When a (101) slab of tetragonal strontium ferromolybdate [I4/m] (terminated by a half layer of Fe, with O beneath) is calculated with DFT (r2SCAN), the perpendicular relaxation of the outermost iron atoms away from the slab's central plane is -0.55 Å.
We ran DFT (r2SCAN) on a (0001) slab of SrYPd₄In₂ [P6̄m2] (terminated by a half layer of Sr, with Pd beneath) and found that its perpendicular relaxation of the outermost strontium atoms away from the slab's central plane is -0.21 Å.
When a (001) slab of Fe₂Co₃Ni₂ [C2/m] (terminated by a half layer of Co, with Fe beneath) is calculated with DFT (r2SCAN), the perpendicular relaxation of the outermost cobalt atoms away from the slab's central plane is -0.22 Å.
We ran DFT (r2SCAN) on the (100) surface of Pd2AuBi [Fm-3m] (ending in half a plane of Pd over AuBi) and found that its perpendicular relaxation of the outermost palladium atoms away from the slab's central plane is -0.43 Å.
We ran DFT (r2SCAN) on a (100) slab of Zr₃Ge [P4₂/n] (Zr-terminated, with Ge and Zr beneath) and found that its perpendicular relaxation of the outermost zirconium atoms away from the slab's central plane is -0.22 Å.
When a (210) slab of B1 sodium hydride (terminated by a half layer of NaH, with NaH beneath) is calculated with DFT (r2SCAN), the perpendicular relaxation of the outermost hydrogen atoms away from the slab's central plane is 0.02 Å and the perpendicular relaxation of the outermost sodium atoms away from the slab's central plane is -0.04 Å.
We ran DFT (r2SCAN) on a (100) slab of Ca₃Ga₂P₄ [C2/c] (Ga-terminated, with P beneath) and found that its perpendicular relaxation of the outermost gallium atoms away from the slab's central plane is -0.43 Å.
When the (001) surface of La4Ni2Zn3 [P2/m] (ending in Zn over La) is calculated with DFT (r2SCAN), the perpendicular relaxation of the outermost zinc atoms away from the slab's central plane is -0.23 Å.
When the (001) surface of Ca5Si4 [C2/m] (ending in half a plane of Ca over CaSi) is calculated with DFT (r2SCAN), the perpendicular relaxation of the outermost calcium atoms away from the slab's central plane is 0.32 Å.
We ran r2SCAN+rVV10 on the (0001) surface of Mn2TiS6 [P-3m1] (ending in S over Mn, S and S) and found that its perpendicular relaxation of the outermost sulfur atoms away from the slab's central plane is 0.01 Å.
When a (011̄2) slab of LaScRh₂Ga₂ [P3̄m1] (Rh-terminated, with Ga beneath) is calculated with DFT (r2SCAN), the perpendicular relaxation of the outermost rhodium atoms away from the slab's central plane is -1.47 Å.
We ran DFT (r2SCAN) on a (001) slab of CaCo₂Ga₃ [Cmcm] (terminated by a half layer of Co, with CaGa₃ beneath) and found that its perpendicular relaxation of the outermost cobalt atoms away from the slab's central plane is -0.32 Å.
When the (10-1) surface of RbMnF4·H2O [C2/c] (ending in H over HO) is calculated with r2SCAN+U, the perpendicular relaxation of the outermost hydrogen atoms away from the slab's central plane is -0.05 Å.
When a (110) slab of pseudowollastonite-type YSiO₂N [C2/c] (N-terminated, with Si beneath) is calculated with DFT (r2SCAN), the perpendicular relaxation of the outermost nitrogen atoms away from the slab's central plane is 0.07 Å.
We ran DFT (r2SCAN) on the (010) surface of SmBS3 [Pna21] (ending in S over S) and found that its perpendicular relaxation of the outermost sulfur atoms away from the slab's central plane is 0.02 Å.
We ran DFT (r2SCAN) on a (001) slab of tungsten(VI) oxide [P2₁2₁2₁] (O-terminated, with WO₂ beneath) and found that its perpendicular relaxation of the outermost oxygen atoms away from the slab's central plane is 0.18 Å.
We ran r2SCAN+rVV10 on a (101̄) slab of SnSbBS₄ [P2₁] (Sn-terminated, with S beneath) and found that its perpendicular relaxation of the outermost tin atoms away from the slab's central plane is -0.05 Å.
We ran DFT (r2SCAN) on a (101) slab of CaC2-type lanthanum dicarbide (terminated by a half layer of La, with C beneath) and found that its perpendicular relaxation of the outermost lanthanum atoms away from the slab's central plane is -0.34 Å.
When a (101̄1) slab of aluminum phosphite [P6₃/m] (H-terminated, with O and AlPO beneath) is calculated with DFT (r2SCAN), the perpendicular relaxation of the outermost hydrogen atoms away from the slab's central plane is 0.08 Å.
We ran DFT (r2SCAN) on a (011) slab of CaSn₂O₄ [Imma] (terminated by a half layer of Ca, with Sn beneath) and found that its perpendicular relaxation of the outermost calcium atoms away from the slab's central plane is -0.28 Å.
We ran DFT (r2SCAN) on a (110) slab of LiAlSi [F4̄3m] (LiAlSi-terminated, with LiAlSi beneath) and found that its perpendicular relaxation of the outermost lithium atoms away from the slab's central plane is 0.34 Å, its perpendicular relaxation of the outermost aluminum atoms away from the slab's central plane is -0.45 Å and its perpendicular relaxation of the outermost silicon atoms away from the slab's central plane is 0.07 Å.
When a (101) slab of SrPtZn [Pnma] (Sr-terminated, with SrPt beneath) is calculated with DFT (r2SCAN), the perpendicular relaxation of the outermost strontium atoms away from the slab's central plane is 0.09 Å.
When a (100) slab of spinel-type Fe₂AlO₄ (terminated by a half layer of Fe₂O₄, with Al beneath) is calculated with DFT (r2SCAN), the perpendicular relaxation of the outermost iron atoms away from the slab's central plane is -0.48 Å and the perpendicular relaxation of the outermost oxygen atoms away from the slab's central plane is 0.21 Å.
We ran DFT (r2SCAN) on the (210) surface of NbCoSi [Pnma] (ending in Si over Nb) and found that its perpendicular relaxation of the outermost silicon atoms away from the slab's central plane is 0.04 Å.
We ran DFT (r2SCAN) on a (001) slab of SrGa₄ [I4/mmm] (terminated by a half layer of Sr, with Ga beneath) and found that its perpendicular relaxation of the outermost strontium atoms away from the slab's central plane is -0.28 Å.
We ran r2SCAN+U on a (100) slab of MnRh₂O₄ [Fd3̄m] (terminated by a half layer of Mn, with 2 O beneath) and found that its perpendicular relaxation of the outermost manganese atoms away from the slab's central plane is -1.25 Å.
We ran DFT (r2SCAN) on a (150) slab of LaRhSn₂ [Cmcm] (terminated by 2 Rh, with Sn beneath) and found that its perpendicular relaxation of the outermost rhodium atoms away from the slab's central plane is -0.72 Å.
We ran DFT (r2SCAN) on a (100) slab of Sr₂BiV₃O₁₁ [P1̄] (O-terminated, with O beneath) and found that its perpendicular relaxation of the outermost oxygen atoms away from the slab's central plane is -0.13 Å.
When a (101̄1) slab of chromium carbodiimide [R3̄c] (N-terminated, with CN beneath) is calculated with DFT (r2SCAN), the perpendicular relaxation of the outermost nitrogen atoms away from the slab's central plane is -0.12 Å.
When a (101̄0) slab of LiMg₂RuH₇ [P6₃/mmc] (Mg₂H₃-terminated, with 4 H beneath) is calculated with DFT (r2SCAN), the perpendicular relaxation of the outermost magnesium atoms away from the slab's central plane is -0.29 Å.
When a (211) slab of cesium hydrosulfide [I4/m] (H-terminated, with Cs₂S₂ beneath) is calculated with r2SCAN+rVV10, the perpendicular relaxation of the outermost hydrogen atoms away from the slab's central plane is 0.10 Å.
We ran DFT (r2SCAN) on the (101) surface of LaRh2Sn4 [Pnma] (ending in Sn over Sn, Sn and 2 La) and found that its perpendicular relaxation of the outermost tin atoms away from the slab's central plane is 0.01 Å.